Calculated properties

[r2SCAN] hafnium metal (Hf) (P6_3/mmc), B interstitial migration, at the highest-energy saddle point for 3D diffusion, B coordinated by 6 Hf: nearest B–Hf separation = 2.17 Å, distance from B to the nearest ideal Hf lattice site = 1.64 Å, jump length of B = 1.73 Å